Formula	Symmetry	Theory	Estimated energy separation from the Ce³⁺ 5d state to the conduction band minimum [eV]
Ca1 I3 Tl1	Pnma, no. 62	PBEsol, at the ground state's structure	1.19
SrIBr (strontium bromide iodide)	Pnma, no. 62	PBEsol ΔSCF estimate	1.10
CaSiF6 (calcium silicofluoride)	R-3, no. 148	PBEsol, at the ground state's structure	2.21
F6 K1 Sr1 Y1	P-6, no. 174	PBEsol, at the ground state's structure	0.27